DFT results

Within PET-MAD-S 1.6 (machine-learned potential), MoSi2C3 (P3m1) is found to have a ΔE_f of -0.03 eV per atom.